r2SCAN run on Ca7 Cu16 Mo1 S16 (space group C2/m), (111) surface plane finished: surface energy per unit area = 0.37 J/m^2
r2SCAN run on stannite Ag2CdGeSe4, (001) surface plane (remark: on (001), next to Ag and Se) finished: energy barrier for dissociating gaseous H2 on the surface (r²SCAN) = 1.643 eV, energy of the H2 dissociation transition state with the r2SCAN functional = 1.64 eV
r2SCAN+rVV10 run on silicon monotelluride (space group R3m) finished: net magnetic moment μ = 0.00 μB per atom
r2SCAN run on Ba1 Mn2 O4 (space group P21/m) finished: density ρ = 5.33 g/cm³, formation energy ΔE_cp relative to the most competing phases = 22 meV per atom, atomisation energy per atom = 5.25 eV atom⁻¹
r2SCAN run on Pd5 Si1 Ti1 (space group P4/mmm) finished: modulus of rigidity = 76 GPa, Young's modulus of elasticity = 202 GPa
r2SCAN run on calcium magnesium silicide (space group Pnma), (100) surface plane finished: ionization energy = 2.08 eV
r2SCAN run on Al4 In2 O9 (space group P-3c1), interstitial Co atom finished: change in the cell's net magnetic moment due to a single cobalt interstitial = 2.03 Bohr magnetons
r2SCAN run on Mn1 Sc1 Si1 (space group P-62m) finished: site magnetic moment (max.) = 3.38 Bohr magnetons, saturation magnetization = 0.00 T, spin polarization ratio at the Fermi energy (absolute value) = 0.00 %, energy advantage of parallel spin alignment over the best alternative arrangement = -71 meV per magnetic atom
r2SCAN run on EuOBr (space group P4/nmm) (remark: the magnetic order is undecided) finished: site magnetic moment (max.) = 6.00 Bohr magnetons, saturation magnetization = 1.08 T, spin polarization ratio at the Fermi energy (absolute value) = 100 %, energy advantage of parallel spin alignment over the best alternative arrangement = 0.0 meV per magnetic atom
r2SCAN run on B2 La1 Ni8 Sr1 (space group P6/mmm), interstitial Cu atom (remark: with the framework broken) finished: interstitial copper binding energy = -1.91 eV
HSE06 with spin-orbit coupling where it matters, over all directions run on Au1 Ba1 O2 (space group C2/m) finished: electron effective mass = 1.11 mₑ
PBEsol run on Sc9Al3O2 (space group P-3m1) finished: formation energy from the elements = -1.16 eV atom⁻¹